Computed values

According to DFT-r2SCAN, Sc2Ti2Ni7Pd5 (space group I-42m, no. 121) (+1.5% biaxial strain in the (001) plane) has a lattice strain perpendicular to the (001) planes of -1.687 %.